DFT results

[DFT-PBE] hcp cobalt metal (space group P63/mmc, #194), (0001) slab, 10.1 Å thin film: theoretical band gap = 0.0 eV; vs measured: bulk Co (P63/mmc): band gap = 0 eV (a metal, no gap)
[HSE06@PBE] wurtzite aluminium nitride, (10-10) slab, 10.8 Å thin film: theoretical band gap = 3.9 eV; vs measured: bulk AlN (wurtzite, P63mc): band gap = 6.2 eV (298 K)
[DFT-r2SCAN] MgO (magnesium monoxide), film with its surfaces parallel to the (110) planes, ~8 Å thick: theoretical band gap = 3.5 eV
[optB88-vdW] tetragonal CoCu intermetallic (space group P4/mmm, #123): theoretical band gap = 0.0 eV